Q: What does DD-RSH-CAM give for GaNbO4 (gallium orthoniobate) (I-4) (-1% uniaxial strain along [110])?
A: The calculated minimum vertical band gap is 9.430 eV.

Q: What does r²SCAN+D4 give for Cd2Zn3S4Te (R3m) (remark: doubtful: the gap is so narrow that the bands may be crossed or inverted)?
A: The calculated minimum vertical band gap is 0.043 eV.